First-principles data

1. wurtzite GaAs (space group No. 186), +3% biaxial strain in (11-20), no Poisson relaxation: PBEsol energy relative to the unstrained structure 20.35 meV per atom, average in-plane stress (tensile positive) 4.406 GPa
2. Sr₂InSbO₆ (space group No. 12): HSE06 average of the 6 shortest interatomic distances from the In site 2.148 angstrom
3. CsCaBN₂ (space group No. 119): sX-LDA calculated bandgap 0.9 eV
4. WCuNi2 (space group I-4m2): PBEsol atomic volume 12 Å³/atom
5. ZnHfN₂ (space group No. 141): DD-RSH-CAM calculated bandgap 2.2 eV
6. ZrPdAuAl (space group No. 44): r2SCAN atomic volume 17 Å³/atom
7. CrPb₂ (space group No. 180): LDA (remark: not the ground state) density of states N(E) averaged over approximately E_F ± 0.2 eV 0.614 states/eV per atom, spin polarization P close to the Fermi level 1.29 %, max. atomic spin moment m_s 4.041 Bohr magnetons
8. ordered InAs₀.₈Sb₀.₂ (space group No. 160), +0.75% uniaxial strain parallel to [11-20]: GFN1-xTB (tight binding) atomic volume 29 Å³/atom
9. ordered Ga₀.₆₂₅Al₀.₃₇₅P (space group No. 160): r2SCAN (remark: without LO-TO splitting) highest phonon wavenumber at q = 0 (without LO–TO splitting) 474 cm^-1
10. RbGaH4 (space group F-43m), +1% biaxial strain in the (111) plane: r2SCAN+D3(BJ)-ATM wavenumber of the lowest-lying optical phonon at the Brillouin zone centre (negative if imaginary) 54.89 cm^-1, mean electronic dielectric constant ε_∞ 2.545, isotropically averaged refractive index n(λ → ∞) 1.595, optical anisotropy Δn (n_e − n_o) 0.001
11. Ti4LiCu (space group Cmmm): LDA (remark: doubtful: it includes the strain energy of another functional's geometry) E_form 0.0 eV per atom
12. ordered MnAs₁.₅P₂.₅ (space group No. 1): PBEsol largest normal-mode wavenumber at the simulation cell's Brillouin-zone center 472.0 cm^-1, mixing energy relative to MnP₄ and MnAs₄ in the P-1 structure 51.16 meV per atom
13. PbSi5C6 (space group P31m): HISS calculated E_g (direct) 3.914 eV
14. CuAlTe₂ (space group No. 160): r2SCAN atomic volume 28 Å³/atom
15. GaAlAsSb (space group R3m), +1.5% shear strain between [11-20] and [0001]: PET-OMat-S (machine-learned potential) wavenumber of the lowest-lying optical phonon at the Brillouin zone centre (negative if imaginary) 38.44 cm^-1
16. fcc Cu, [001]–[110] shear strain: +5.4%: SCAN+rVV10 (remark: doubtful) energy relative to the unstrained structure 11.21 meV per atom
17. Li2MgTiSe4 (space group I-4): PBEsol static relative permittivity 9
18. Nb2WSi6 (space group C222): PET-MAD-S 1.6 (machine-learned potential) E_form -0.4 eV per atom
19. α-BiFeO₃, -1.5% uniaxial strain parallel to [0001]: PBEsol+SOC max. atomic spin moment m_s 3.631 Bohr magnetons, maximum absolute local orbital moment 0.025 Bohr magnetons [measured: unstrained BiFeO3 (perovskite, R3c): ordered moment = 3.7 μB (for Fe, neutron diffraction)]
20. SrCdIn (space group No. 12): PET-OMat-S (machine-learned potential) shear modulus (VRH average) 17.92 GPa, polycrystalline Young's modulus (Hill) 45.54 GPa, Poisson's ratio (Hill) 0.271, longitudinal sound velocity v_l (polycrystalline) 3.142 km s⁻¹, polycrystalline transverse sound velocity 1.762 km s⁻¹, elastic-constant Debye temperature T_D 187.5 K
21. Ba2ZnGa (space group P4/mmm): r2SCAN density 5.007 g/cm3, mean NN distance 3.534 angstrom, lattice constant a 5.804 angstrom, lattice parameter c 4.034 angstrom, average of the 8 shortest interatomic distances from the Ga site 3.534 angstrom
22. GaCl (space group No. 63), +1.6% uniaxial strain parallel to [001]: PET-OMat-S+D3(BJ) (machine-learned potential) (remark: doubtful: it relaxed to a cell whose proportions differ from the given one's by over 8%) wavenumber of the lowest-lying optical phonon at the Brillouin zone centre (negative if imaginary) 61.76 cm^-1
23. LiYTe₂ (space group No. 166): PBEsol calculated E_g (direct) 1.970 eV
24. Li₄RaSb₂ (space group No. 166), -1% isotropic strain within the (0001) plane: PBEsol atomic volume 24 Å³/atom
25. SrCu2SiS3Se (space group P1): PET-MAD-S 1.6 (machine-learned potential) wavenumber of the lowest-lying optical phonon at the Brillouin zone centre (negative if imaginary) 31.05 cm^-1
26. ordered Nb₂CSe₀.₅S₀.₅Te (space group No. 8): HSE03 density of states N(E) averaged over approximately E_F ± 0.4 eV 0.198 states/eV per atom
27. Zr₂VZn (space group No. 123), fixed Ti₂VZn cell: r2SCAN density of states N(E) averaged over approximately E_F ± 0.2 eV 1.004 states/eV per atom, ⟨v_F⟩ 3.429 10⁵ m/s, polarization-averaged intraband plasma energy 5.358 eV, basal-plane Drude plasma energy ħω_p 5.731 eV, bare c-axis plasma frequency ω_p,c 4.520 eV, (ρλ)_avg over directions 7.551 10⁻¹⁶ Ω m²
28. VIrGa (space group P-62m): PBEsol atomic volume 14 Å³/atom
29. wurtzite ZnO (space group No. 186), +2.4% isotropic strain within the (10-10) plane: HSE06 calculated bandgap 2.4 eV [measured: unstrained ZnO (P63mc): band gap = 3.44 eV (0 K, direct)]
30. FeB4 (space group Immm): PBEsol density of states N(E) averaged over approximately E_F ± 0.2 eV 0.192 states/eV per atom
31. Ag2ZnSiS4 (space group Pc), -3% uniaxial strain along [001]: MACE-MPA-0 (machine-learned potential) (remark: without LO-TO splitting) highest phonon wavenumber at q = 0 (without LO–TO splitting) 491 cm^-1
32. ordered Si₀.₅Ge₀.₅ (space group No. 186), +0.5% isotropic strain within the (10-10) plane: LDA atomic volume 21 Å³/atom